When tetragonal ordered Hf0.5Zr1.5Pd (space group P4mm, No. 99) (under 2 GPa) is calculated with r²SCAN, the volume per atom is 19.5 Å³ per atom.
We ran OFR2 on Ba2MgInZn2Ga4 (space group C222) and found that its volume per atom is 22.9 Å³ per atom.
We ran r²SCAN on monoclinic ordered In0.5Ga0.5P0.25Sb0.75 (space group Cm, No. 8) (under 3 GPa) and found that its volume per atom is 28.0 Å³ per atom.
We ran r²SCAN on orthorhombic MgCN2 (space group Pnma, No. 62) (under 3 GPa) and found that its volume per atom is 10.2 Å³ per atom.
We ran GGA-PBEsol on Sr4Pd3PtAs4 (space group C2) and found that its volume per atom is 22.7 Å³ per atom.
We ran r2SCAN+SOC on trigonal titanium vanadium gallium nitride (Ti3VGa2N2) (space group P3m1, No. 156) and found that its volume per atom is 12.5 Å³ per atom.
When trigonal SrLaAg2Sn2 intermetallic (space group P-3m1, No. 164) is calculated with SevenNet-0 (machine-learned potential), the volume per atom is 28.1 Å³ per atom.
We ran GGA-PBEsol on orthorhombic MnFe2 intermetallic (space group Cmcm, No. 63) (biaxial ε_∥ = +1.2%, (100) plane) and found that its volume per atom is 10.1 Å³ per atom.